Calculated properties

Task: estimate the DFT-PBEsol result for the band of the O-H stretch of weakly hydrogen-bonded OH bonded to Si (the lower in wavenumber of 2 such; one mode per cell) at the reacting site before the step Ge-O-H* + HfCl4 → Ge-O-HfCl3* + HCl (earlier: GeCl4 binds at O-H and loses Cl as HCl, then H2O replaces the grafted group's Cl with OH, releasing HCl (three times)) on α-cristobalite SiO2(101) with 4.9 single silanols per nm² (1.6 nm² cell) (remark: such values missed their lab check in r2SCAN+rVV10).
Answer: harmonic wavenumber 3490 cm-1